[PBEsol on HSE06 geometries] monoclinic hafnium oxide, niobium–zirconium complex (Nb_Hf–Zr_Hf), charge -1, spin 1, about C1 symmetry, nucleus: Nb with 7 O at 2.11 to 2.28 Å, part of the defect and with the most spin: net unpaired spin inside the atomic Voronoi polyhedron = 1.305 electrons
[DD-PBE0 on HSE06 geometries] silicon-I, gallium–chromium complex (Ga_Si–Cr_i), charge +1, spin 2, about Cs symmetry, nucleus: Ga with 4 Si at 2.33 to 2.54 Å and 1 Cr at 2.46 Å, part of the defect, 2.46 Å from the atom with the most spin: net unpaired spin inside the atomic Voronoi polyhedron = -0.007 electrons
[r²SCAN on HSE06 geometries] 4H-silicon carbide [P6_3mc], chlorine–titanium complex (Cl_C–Ti_Si), 4H polytype, charge +2, spin 1/2, on the quasi-cubic site of C and the quasi-cubic site of Si, about Cs symmetry, nucleus: Si with 4 C at 1.85 to 1.94 Å, 2.67 Å from the atom with the most spin, mean of 2 alike: net unpaired spin inside the atomic Voronoi polyhedron = 0.021 electrons
[PBEsol on HSE06 geometries] ordered Hf0.5Zr0.5O2 [Pc], tungsten–yttrium complex (W_Hf–Y_Hf), polar orthorhombic phase, Hf and Zr in alternate (001) planes, charge 0, spin 1/2, about C1 symmetry, nucleus: Hf with 7 O at 2.08 to 2.22 Å, 3.75 Å from the atom with the most spin: net unpaired spin inside the atomic Voronoi polyhedron = 0.002 electrons
[HSE06] baddeleyite (zirconia), scandium–tantalum complex (Sc_Zr–Ta_Zr), charge -1, spin 1/2, about C1 symmetry, nucleus: Sc with 7 O at 2.07 to 2.36 Å, part of the defect, 3.27 Å from the atom with the most spin: net unpaired spin inside the atomic Voronoi polyhedron = 0.001 electrons, d-projected spin magnetization within the atom's PAW sphere = 0.001 electrons
[DD-PBE0 on HSE06 geometries] hexagonal lanthanum oxide [P-3m1], nitrogen–nitrogen complex (N_O–N_O), charge +2, spin 1, on the O site with 6 La at a mean 2.73 Å and the O site with 4 La at a mean 2.39 Å, about Cs symmetry, nucleus: La with 6 O at 2.32 to 2.83 Å and 2 N at 2.61 to 2.93 Å, 2.93 Å from the atom with the most spin: net unpaired spin inside the atomic Voronoi polyhedron = 0.033 electrons
[HSE06] rutile tin dioxide [P4_2/mnm], scandium incorporated on the tin sublattice, charge +1, spin 1, about C2v symmetry, nucleus: Sn with 6 O at 2.06 to 2.08 Å, 3.61 Å from the atom with the most spin, mean of 4 alike: net unpaired spin inside the atomic Voronoi polyhedron = -0.001 electrons, site-projected net spin of s character (PAW sphere) = -0.001 electrons
[r²SCAN on HSE06 geometries] diamond-cubic Ge [Fd-3m], Cd on Ge's site, at the measured lattice, charge -1, spin 1/2, about Cs symmetry, nucleus: Ge with 4 Ge at 2.43 to 2.46 Å, 6.28 Å from the atom with the most spin (remark: probably depends on the cell's size; sensitive to the k-mesh): net unpaired spin inside the atomic Voronoi polyhedron = 0.014 electrons
[PBEsol on HSE06 geometries] hafnon (hafnium silicate), vanadium incorporated on the hafnium sublattice, charge -2, spin 3/2, about C2v symmetry, nucleus: Si with 4 O at 1.61 to 1.63 Å, 2.73 Å from the atom with the most spin: net unpaired spin inside the atomic Voronoi polyhedron = 0.003 electrons
[r²SCAN on HSE06 geometries] wurtzite aluminum nitride [P6_3mc], beryllium–vacancy complex (Be_Al–V_Al), charge -1, spin 3/2, about Cs symmetry, nucleus: Al with 4 N at 1.87 to 1.91 Å, 1.87 Å from the atom with the most spin, mean of 2 alike (remark: a state with opposed spins is lower; the ground state is unsure): net unpaired spin inside the atomic Voronoi polyhedron = -0.001 electrons